{"compound": "Cd4ZnTe5", "space_group": "R3m", "method": "r2SCAN+rVV10", "net magnetic moment [μB per atom]": 0.00}
{"compound": "Co2Te3O8", "space_group": "C2/c", "method": "HSE06", "net magnetic moment [μB per atom]": 0.00}